DFT results

r²SCAN+rVV10 predicts that C₁₀H₁₂La₂O₁₆ (P2₁/c) has a convex hull distance ΔE_hull of 126 meV/atom, a cohesive energy per atom of 5.25 eV per atom and a density ρ of 2.79 g/cm³. r²SCAN+rVV10 shifted to the HSE06 gap predicts that C28H34Cl4Cu2N4O2 (P1) has an absorption threshold for vertical transitions at α = 1 μm⁻¹ of 2.88 eV, a calculated absorption onset energy minus bandgap of 0.02 eV, an absorption threshold for vertical transitions at α = 10 μm⁻¹ of 3.66 eV, a linear absorption coefficient (direct transitions, 589 nm) of 0.00 per μm and an ideal solar cell efficiency for a 0.5 μm thick absorber with direct absorption only of 3.6 %. DFT (r2SCAN) gives Ba₂Sn₃Sb (barium tin antimonide) (Fmmm) a plasma energy ħω_p of 3.49 eV, a Fermi velocity v_F (rms) of 6.39 ×10⁵ m/s, a ρ_0λ product of 26.7 ×10⁻¹⁶ Ω m², a ħω_p,min of 2.99 eV, a plasma frequency along the direction where it is highest of 3.81 eV and a resistivity–mean free path product along the best axis of 23.1 ×10⁻¹⁶ Ω m². r²SCAN+U gives FeSb₃(PO₄)₆ (R3) a mean net atomic charge of Fe from Bader analysis of 2.13 e, a mean net atomic charge of Sb from Bader analysis of 3.29 e, a mean net atomic charge of P from Bader analysis of 3.91 e and a mean net atomic charge of O from Bader analysis of -1.48 e. DFT (r2SCAN) predicts that Y₂Ru₂Si₂B (C2/m) has a zz component of the Si electric-field-gradient tensor in its principal axis system of 3.65 ×10²¹ V/m², a Si quadrupolar asymmetry parameter η_Q of 1, a zz component of the B electric-field-gradient tensor in its principal axis system of -1.83 ×10²¹ V/m², a B quadrupolar asymmetry parameter η_Q of 0.44, an absolute value of the nuclear quadrupole coupling constant of boron of 1.80 MHz and a highest NQR transition frequency for B of 0.928 MHz. r²SCAN+rVV10 predicts that C₉H₁₈ClN (P2₁) has a per-atom electron population of the occupied C(2p) states of 3.0, a VBM-referenced center of mass of the occupied C 2p partial DOS of -4.37 eV, a per-atom electron population of the occupied H(1s) states of 0.7, a VBM-referenced center of mass of the occupied H 1s partial DOS of -5.11 eV, a per-atom electron population of the occupied N(2p) states of 3.2 and a VBM-referenced center of mass of the occupied N 2p partial DOS of -6.73 eV. r²SCAN+rVV10 gives K₄La₃ScTe₈ (potassium lanthanum scandium telluride) (R3̄m) a zz component of the La electric-field-gradient tensor in its principal axis system of 2.81 ×10²¹ V/m², a La quadrupolar asymmetry parameter η_Q of 0.30, an absolute value of the nuclear quadrupole coupling constant of lanthanum of 14.0 MHz, a highest NQR transition frequency for La of 2.98 MHz, a zz component of the Sc electric-field-gradient tensor in its principal axis system of -0.12 ×10²¹ V/m² and a Sc quadrupolar asymmetry parameter η_Q of 0.00. DFT (r2SCAN) gives Ba2Zn4Ga (P21/m) a Bader volume averaged over Ba sites of 29.7 Å³, a Bader volume averaged over Zn sites of 22.4 Å³ and a Bader volume averaged over Ga sites of 30.0 Å³.